crystal, symmetry, system, theory, remark, result
ordered Mg0.2Cd0.8Se, R3m, -, DFT-r2SCAN, -, "wavenumber of the lowest-lying optical phonon at the Brillouin zone centre (negative if imaginary) 24.85 cm-1; mean κ_lat (T = 300 K) 6.343 W/m·K; in-plane (⊥ c) lattice thermal conductivity at 300 K 6.921 W/m·K; κl,avg (300 K, no isotope scattering) 6.497 W/m·K"
ordered Ba0.5Sr0.5TaO3, P4/mmm, -, vdW-DF-cx, -, ΔHf -3.22 eV atom⁻¹
CsAuH3, I4/mmm, -, DFT-r2SCAN, -, theoretical bandgap 3.17 eV
Ti3Pt2Al, P4/mmm, -, PET-OMat-S (machine-learned potential), -, Voigt–Reuss–Hill shear modulus 76.21 GPa; Young's modulus (Voigt–Reuss–Hill average) 195.9 GPa; c11 255.9 GPa; c12 93.70 GPa; c13 112.2 GPa; c33 223.0 GPa
Zr4Zn3In, P4/mmm, on the lattice of Zr4Au3In, DFT-r2SCAN, -, phonon-limited basal-plane resistivity at 300 K 34.50 μΩ cm; phonon-limited resistivity along the c axis at 300 K 66.70 μΩ cm; λep 0.646; electron MFP at 300 K 3.802 nm
BaMgAl3, I-4m2, using the BaMgGa3 cell parameters, DFT-PBEsol, -, c-axis resistivity–mean free path product 24.79 10⁻¹⁶ Ω m²
Pd4Au4Ge, I4/mmm, -, HSE12s, -, density of states within about 0.2 eV of the Fermi energy 0.283 states/eV per atom; Voigt–Reuss–Hill shear modulus 23.03 GPa; Young's modulus (Voigt–Reuss–Hill average) 64.81 GPa; c11 246.0 GPa; c12 76.35 GPa; c13 82.19 GPa
Au3In, Pmm2, -, DFT-PBEsol, -, ΔHf -0.11 eV atom⁻¹
K2ZnO2, Ibam, -, DD-RSH-CAM, -, theoretical bandgap 5.76 eV
TaFeIr2, I-4m2, -, DFT-PBEsol, not the ground state, net spin moment 0.17 μB per atom
CuSnAsTe, R3m, -, DFT-HSE06, -, mean atomic volume 27.3 Å3/atom
ZnCd2O3, Cc, -, DFT-HSE06, -, theoretical direct band gap 1.256 eV; hole effective mass (harmonic mean over directions) 0.512 m0
Ti2Ge, P4/nmm, -, DFT-HSE06, -, ΔHf -0.63 eV atom⁻¹
ordered Ta0.5Nb0.5W, Immm, -, HSEsol, -, mean atomic volume 16.3 Å3/atom
Zn2As2O7, C2/m, at 15 GPa, PBEsol0, -, theoretical direct band gap 6.072 eV
CaNbNO2, P4mm, -, AM05, -, mean atomic volume 13.5 Å3/atom
CaNi2Si2N, I4/mmm, -, MS2, doubtful: it includes the strain energy of another functional's geometry, ΔHf -0.69 eV atom⁻¹
ordered Mg0.5Zn0.5Te, P-4m2, -, LAK, doubtful: it includes the strain energy of another functional's geometry, ΔHf -0.78 eV atom⁻¹
CsYHgBr6, P312, external pressure of 2 GPa, DFT-r2SCAN, -, relative change in volume ΔV/V0 -14.08 %
B20 RuGe, P213, -1% uniaxial strain along [111], DFT-PBEsol, -, wavenumber of the lowest-lying optical phonon at the Brillouin zone centre (negative if imaginary) 118.5 cm-1
LaSc5O9, Cm, -0.8% strain applied along the [010] axis, DFT-PBEsol, -, mean atomic volume 11.8 Å3/atom
ScCu5S, P4/mmm, -, DFT (LDA), -, density of states within about 0.2 eV of the Fermi energy 0.520 states/eV per atom
Ti4N, Pm-3m, -, PET-MAD-S 1.6 (machine-learned potential), -, mean atomic volume 14.5 Å3/atom
LaIBr2, Cmc21, -, rVV10, without LO-TO splitting, highest Γ-point phonon frequency 159 cm-1